{"compound": "low-cristobalite SiO₂(101) (single-silanol coverage: 4.9 nm⁻²)", "system": "band of the bend of OH bonded to Si (the lower in wavenumber of 2 such; one mode per cell) at the reacting site after the step O-Ru(EtCp)* + N2H4 → O-Ru(NHNH2)* + EtCpH (earlier: Ru(EtCp)(dmpd) binds at O-H and loses dmpd as Hdmpd; dmpd = 2,4-dimethylpentadienyl), lateral cell size 1.6 nm²", "method": "rev-vdW-DF2", "remark": "not checked against measurements; the product may have lower forms", "infrared intensity per cell for polarization perpendicular to the surface [km/mol]": 12}